Computed values

## TeS2 (space group C2), carriers: electrons
PBEsol, with the gap widened to HSE06's results
electronic part of the relative permittivity after widening the bandgap to that of HSE06: 8.6
static relative permittivity εr with the bandgap opened to match HSE06: 10.9